quartz (SiO2) (P3_221, No. 154), C_{Si}-O_{i} pair, charge 0, atom: Si with 4 O at 1.61 to 1.66 Å, 2.7 Å from the defect by r2SCAN -> ground-state partial charge on silicon from Bader analysis 3.23 e, shift in the QTAIM atomic charge of Si from its value in the defect-free crystal 0.00 e
Si(111)–CH3 (one Si–CH3 bond on each surface Si), surface Si atom (bonded to 3 Si, and to F of the adsorbate; 2.0 Å below the adsorbate-free surface's top heavy atom) beside reacted BF3 (split into CH3BF2 (with CH3 from the slab, with no bond to the surface) and F (on Si)), coverage 0.87 per nm² by r2SCAN on r2SCAN+rVV10 geometries (remark: other products may be lower) -> initial-state Bader charge of Si (no core hole) 0.57 e, Bader charge on core-ionised Si, counting the hole's positive charge -0.38 e
4H-SiC, C_{i} center, 4H polytype, charge -2, on the C site with 4 Si at 1.89 Å, atom: Si with 4 C at 1.70 to 1.89 Å, 1.7 Å from the defect by r2SCAN -> ground-state partial charge on silicon from Bader analysis 2.74 e, shift in the QTAIM atomic charge of Si from its value in the defect-free crystal 0.01 e
amorphous Si3N4 slab terminated by NH2 (4.3 nm⁻²) and NH (4.3 nm⁻²), surface Si atom (bonded to 4 N; 3.6 Å below the adsorbate-free surface's top heavy atom) beside intact adsorbed BuNH2, coverage 0.86 per nm² by r2SCAN on r2SCAN+rVV10 geometries (remark: one small patch, and a learned potential made the glass; the surface is metastable, as it has a lower form; a bond of the surface opens) -> initial-state Bader charge of Si (no core hole) 3.06 e, Bader charge on core-ionised Si, counting the hole's positive charge 2.98 e
bare NiSi(010), in the setting Pnma, whose b is the shortest axis, surface Si atom (bonded to 4 Ni and Si, and to Zn of the adsorbate; 0.1 Å above the adsorbate-free surface's top heavy atom; one of 2 alike) beside intact adsorbed ZnMe2, coverage 0.89 per nm² by r2SCAN on r2SCAN+rVV10 geometries (remark: the thin slab distorts; the surface is metastable, as it has a lower form; at best metastable, as a reacted form is lower) -> initial-state Bader charge of Si (no core hole) 0.24 e, Bader charge on core-ionised Si, counting the hole's positive charge -0.52 e, range of initial-state Si 2p3/2 core-level shifts among like atoms (max − min) 0.18 eV